Calculated properties

[HSE06] alpha-gallium nitride, As-on-N substitution paired with a Zn-on-Ga substitution, energetically preferred configuration in each charge state (remark: not checked against measurements): (0/1-) charge transition level above the VBM = 1.51 eV, pressure coefficient of ε(0/-1) − E_V = 7 meV/GPa, pressure coefficient of E_C − ε(0/-1) = 31 meV/GPa
[binary-encounter-Bethe (BEB) theory on G0W0 levels//ωB97X-D3(BJ)] gaseous CoBr, name: cobalt monobromide (remark: not checked against measurements): Maxwellian-averaged ionization rate coefficient at an electron temperature of 2 eV = 4.1e-16 m³/s, Maxwellian-averaged ionization rate coefficient at an electron temperature of 3 eV = 2.7e-15 m³/s, Maxwellian-averaged ionization rate coefficient at an electron temperature of 5 eV = 1.4e-14 m³/s, Maxwellian-averaged ionization rate coefficient at an electron temperature of 10 eV = 6.3e-14 m³/s
[HSE06] nitrogen on the oxygen site near the interface of a-HfO₂ on a-SiO₂, 0.7 Å deep in the a-HfO₂ layer measured from interface 1, bonded to 1 Hf and 1 Si (remark: one site in one model; not converged with the cell's size; this method missed its lab check): effective U for charge state +2 = 1.38 eV, effective U for charge state +1 = 0.72 eV
[ωB97M-V//ωB97X-D3(BJ)] gas-phase formation of SiBr(CH₃)₃ and H₂ from SiH(CH₃)₃ and HBr by protonolysis (remark: this method missed its lab check on activation energies): enthalpy of the singlet transition state relative to the separated reactants at 298 K = 115.3 kJ mol⁻¹
[LAK on r2SCAN geometries] amorphous Ga-Zn oxide (Ga:Zn = 1:2), O atom (bonded to 4 Zn at 1.88 to 2.06 Å), defect-free, quenched sample 5 (remark: such values missed their lab check; a learned potential made the glass; the sign means little, as η is near 1): ¹⁷O quadrupolar coupling constant C_Q = -0.99 MHz
[optB88-vdW//rev-vdW-DF2] reaction Ru(Me-amd)2(CO)2* → Ru(CH3NC(CH3)NCH2)(Me-amd)(CO)2* + H* on Ru/Si-terminated CsCl-type RuSi(110), Me-amd: N,N'-dimethylacetamidinate (remark: this method puts whole depositions too far uphill): reaction energy with each species adsorbed separately = -1.35 eV
[r2SCAN on HSE06 geometries] 4H-silicon carbide [P6₃mc], Pd-on-Si substitution, 4H polytype, charge 0, spin 1, on the hexagonal site of Si, about Cs symmetry, nucleus: C with 3 Si at 1.84 to 1.85 Å and 1 Pd at 2.10 Å, 2.1 Å from the atom with the most spin (remark: the ground state is unsure): integrated spin magnetization in the atom's Voronoi volume = 0.319 electrons
[DD-RSH-CAM] AlIn₃As₄ [P-43m], Sr-on-Al substitution, alloy with ordered site occupancies (remark: spin-orbit coupling matters here, and is left out; this method missed its lab check): (0/1-) charge transition level above the VBM = 0.37 eV, (0/1-) charge transition level below the CBM = 0.79 eV
[DD-RSH-CAM] CuAu-ordered GaAlAs2 [P-4m2], Pd on Ga's site, an ordered alloy: r_min(Pd–As), charge state q = +1 = 2.45 Å, off-center distance of the Pd dopant, charge state +1 = 0.03 Å, r_min(Pd–As), charge state q = 0 = 2.44 Å, off-center distance of the Pd dopant, charge state 0 = 0.07 Å, r_min(Pd–As), charge state q = -1 = 2.46 Å, off-center distance of the Pd dopant, charge state -1 = 0.07 Å
[HSE06-D3(BJ)//r2SCAN+rVV10] hydroxylated (101) surface of α-cristobalite SiO₂, 4.9 OH nm⁻², all single silanols, reaction O-Sb(OEt)2* → O-Sb(OH)(OEt)* + CH2=CH2 (alkene elimination; following O-H* + Sb(OEt)3 → O-Sb(OEt)2* + EtOH; the grafted Sb is bonded to one O of the surface), 1.63 nm² surface cell (remark: not checked against measurements): E_rxn to fully separated products = 1.29 eV, energy of reaction to the separated products, best of the sites examined = 0.93 eV, ΔE_rxn (adsorbed products, before desorption) = 0.87 eV, E_des of the gaseous product = 0.42 eV
[DD-r2SCAN] HfZrO₄ (HZO) [Pc], Ta-on-Hf substitution paired with an interstitial H atom, N↑ − N↓ equivalent to 0 μB at q = +2 and 1 μB at q = +1 (remark: one charge is never the lowest (negative U); the pair isn't bound at some charges; such barriers missed their lab check, and real ones can be far lower): activation barrier for capture of an electron at charge +2, Marcus model = 0.09 eV
[rev-vdW-DF2] the reaction TiF4(g) + 3/2 (CH3)3CNH2(g) → TiN(s) + CH3C(CH2)CH3(g) + 1/2 CH3C(CH3)NH(g) + 1/6 CH3CHCH2(g) + 4 HF(g) (remark: this method missed its lab check, putting depositions too far uphill): ΔE_elec of reaction = 4.15 eV, Δ_rG at 200 °C, p_i = 1 bar for every gas = 1.78 eV, Δ_rG at 300 °C, p_i = 1 bar for every gas = 1.34 eV, Δ_rG at 400 °C, p_i = 1 bar for every gas = 0.90 eV
[DD-PBE0 on HSE06 geometries] monoclinic ZrO2 [P21/c], Mo on Zr's site, charge 0, spin 1, about C1 symmetry, nucleus: O with 1 Mo at 2.12 Å and 3 Zr at 2.16 to 2.26 Å, 2.12 Å from the atom with the most spin: ¹⁷O isotropic hyperfine coupling constant = -0.23 MHz, ¹⁷O anisotropic hfi parameter (A∥ − a)/2 = -2.53 MHz, nuclear quadrupole coupling constant of ¹⁷O = -2.10 MHz, integrated spin magnetization in the atom's Voronoi volume = 0.045 electrons
[PBEsol on HSE06 geometries] h-boron nitride, Mg-on-B substitution paired with a N-on-B antisite, at the measured lattice, charge 0, spin 1/2, about C1 symmetry, nucleus: Mg with 4 N at 1.88 to 2.20 Å, part of the defect, 2.83 Å from the atom with the most spin: magnesium-25 quadrupole coupling constant eQV_zz/h = 8.58 MHz, integrated spin magnetization in the atom's Voronoi volume = 0.013 electrons
[r2SCAN+rVV10] HfO₂:Gd (Pca2₁, 12.5% cation-site substitution, 3.12% of O sites vacant for charge balance), ε_xx = ε_yy = +2% referred to the polar phase's (111) plane, this phase's own lowest-energy orientation, one SQS realization, Hf₂₈Gd₄O₆₂: mean Bader charge on Gd atoms = 2.21 e, mean Bader charge on Hf atoms = 2.72 e, mean Bader charge on O atoms = -1.37 e
[PBEsol] structurally amorphous Ni₅Al₃, melt-quenched, aligned starting moments (remark: a learned potential made the glass): mass per unit volume = 6.62 g/cm3, volume change from the Cmmm crystal with as many atoms (uncertain by 0.5 points or more) = 4 %
[r2SCAN] am-Ga₂O₃, O atom (bonded to 3 Ga; 3.53 Å from the defect) (the higher in coupling of 2 such) at interstitial H (charge -1; as a hydroxyl; nearest metals Ga at 2.4 Å, Ga at 2.4 Å, Ga at 2.5 Å, Ga at 3.0 Å and Ga at 3.2 Å) (remark: such values missed their lab check; a learned potential made the glass; metals trap two of the electrons): ¹⁷O quadrupolar coupling constant C_Q = 5.52 MHz, electric-field-gradient (EFG) asymmetry η = 0.20
[LAK with a full core hole on r2SCAN geometries] amorphous 1:3:6 indium-gallium-zinc oxide, O atom (of a hydroxyl; neighbours Zn at 1.98 Å (which has 4 O), Zn at 2.15 Å (5 O), In at 2.33 Å (6 O); H at 0.983 Å; 0.98 Å from the defect) at interstitial H (charge +1; as a hydroxyl; nearest metals Zn at 2.4 Å, Zn at 2.4 Å, Zn at 2.5 Å, In at 2.8 Å and Ga at 2.8 Å) (remark: such values missed their lab check; a learned potential made the glass; includes a lasting rearrangement of the glass): oxygen K-edge absorption threshold shift ΔE relative to the same atom in the absence of the defect = 1.91 eV, change in oxygen K-edge X-ray absorption centroid energy from that of the same atom without the defect = 0.93 eV
[LAK on r2SCAN geometries] amorphous In-Ga-Zn oxide (In:Ga:Zn = 1:1:4), Zn atom (bonded to 4 O; 3.55 Å from the defect) at an O vacancy with one H 3.6 Å away (charge -1; as H on metal; the missing O was bonded to 2 In and 2 Zn; the metals nearest to the vacant site are In at 1.8 Å, In at 2.1 Å, Zn at 2.3 Å, Zn at 2.4 Å and In at 3.5 Å) (remark: such values missed their lab check; a learned potential made the glass; it may ionize in a larger cell; metals trap two of the electrons, and in HSE06 such forms are almost never as stable as charge +1): ⁶⁷Zn quadrupole coupling constant (C_Q) = 12.6 MHz
[DD-PBE0 on HSE06 geometries] wurtzite AlN [P63mc], C on N's site next to Ca on Al's site, charge -1, spin 1/2, about C3v symmetry, nucleus: Al with 4 N at 1.87 to 1.89 Å, 4.16 Å from the atom with the most spin, mean of 6 alike (remark: the sign means little, as η is near 1): aluminum-27 nuclear quadrupole coupling eQV_zz/h = 1.45 MHz
[rev-vdW-DF2] reaction Si2H6* → 2 SiH3* on Si-terminated tetragonal MoSi2(112) precovered with 2.4 (CH3)3CN per nm², surface cell area 1.65 nm² (remark: not checked against measurements): reaction energy with each species adsorbed separately = -0.68 eV
[r2SCAN+rVV10] amorphous Y2Si2O7, one H2 molecule, at one cell's bottleneck, in a ring of 3 Y and 3 O atoms, centred 1.86 Å from the nearest atom of the undisturbed glass, closest contact H to O 1.86 Å (remark: not checked against measurements; a learned potential made the glass; bonds of the glass change; a lower path may be missing): activation energy for permeation, from the gas phase to the top of the easiest path through the glass = 1.43 eV, migration energy E_m (deepest site to the peak of the lowest-barrier path across the glass) = 1.52 eV, ZPE-corrected minus uncorrected permeation barrier = 0.21 eV
[optB88-vdW//rev-vdW-DF2] the reaction Al(N(CH3)2)2* → Al(N(CH3)2)* + N(CH3)2* on Al/Ru-terminated RuAl(110) (remark: this method puts whole depositions too far uphill): reaction energy with each species adsorbed separately = 0.25 eV
[B3LYP-D4/C-PCM] aqueous Si-N bond scission in Si(SiH₃)₂(NH₂)-NHSiH₃, a silicon-rich nitride cluster, by the HF₂⁻ anion, 3 additional explicit water molecules, 1 M etchant, associative mechanism (remark: this method missed its lab check; probably overstates the barrier, as another protonated group would leave first; ωB97M-V's Si-N barriers are far below those from measured etch rates): free energy rise between the two structures that determine the ωB97M-V barrier (25 °C) = 57.2 kJ mol⁻¹
[r2SCAN-D4//ωB97X-D3(BJ)] bimolecular gas-phase exchange SnH₂Cl₂ + SiH₄ → SnH₃Cl + SiH₃Cl (remark: not checked against measurements): enthalpy of the singlet transition state relative to the separated reactants at 298 K = 122.0 kJ mol⁻¹
[HSE06 on r2SCAN+rVV10 geometries] monoclinic (P21/c) HfO2 with Ba on 6.25% of the cation sites and Mo on 6.25% of the cation sites, stress-free, one quasi-random Hf28Ba2Mo2O64 cell (remark: not checked against measurements): top of the occupied states relative to that of the polar Pca2_1 phase, anion-aligned = 0.01 eV, conduction-band-minimum shift from the polar Pca21 phase's value, anion-aligned = 0.17 eV
[optB86b-vdW on r2SCAN geometries] NiSi (nickel monosilicide) [Pnma], Hf-on-Ni substitution (remark: not checked against measurements): Hf impurity formation energy, referenced to bulk Hf and bulk Ni = 2.16 eV
[rev-vdW-DF2] adsorbate-free Nb(110) surface, ordered monolayer of the amine C4H11N (R-NH2 → RNH2*, R = butyl), Γ = 4.34 molecules nm⁻², 1/cell (remark: this kind of calculation missed its lab check; such changes were mostly too negative): work function change upon coating = -2.48 eV
[r2SCAN+rVV10] initially bare ZrN(100), after replacing 1.2 N per nm² by 3 F each, 0.84 nm² cell: mean Bader charge of added F bonded to 2 Zr = -0.79 e, average F-Zr distance for added F with 2 bonded Zr neighbors = 2.180 Å
[r2SCAN] amorphous 1:4:1 indium-gallium-zinc oxide, Ga atom (with a share of the trapped electrons; neighbours O at 1.92, 2.01, 2.04 and 2.11 Å; nearest metal Zn at 2.73 Å; 1.56 Å from the defect) at an O vacancy (charge 0; the missing O was bonded to 2 Ga and 1 Zn; nearest metals Ga at 1.6 Å, Zn at 1.7 Å, Ga at 2.2 Å, Ga at 2.6 Å and In at 3.3 Å) (remark: a learned potential made the glass): sphere-projected s population difference for the same atom (defective minus defect-free) = 0.12
[PBEsol ΔSCF on r2SCAN+rVV10 geometries] clean monoclinic HfO₂(-111) slab, C atom (bonded to 3 H and O) of intact adsorbed SiMe3(OMe), adsorbate coverage of 0.76 per nm² (remark: not checked against measurements): ΔBE(C 1s) referenced to C with 3 H neighbors and one O neighbor in gaseous SiMe3(OMe) = -0.17 eV
[DD-RSH-CAM] WO₃ (tungsten trioxide) [P2₁/c], Cd-on-W substitution (remark: the carriers may be the host's own; a charge may not be stable; a further charge may be stable): upper limit of the stable charge-state range = 4 e